Within an optimally tuned hybrid (PBE-based), cubic indium phosphide in F-43m is found to have an optimally tuned short-range exact-exchange fraction of 22.0 % and a quadratic spread of the Wannier function used to tune the functional of 3.80 Å². orthorhombic Ca10Se3F16 in Pmm2 was studied in an optimally tuned hybrid (PBE-based), where its optimally tuned short-range exact-exchange fraction equals 32.7 % and its quadratic spread of the Wannier function used to tune the functional equals 2.65 Å².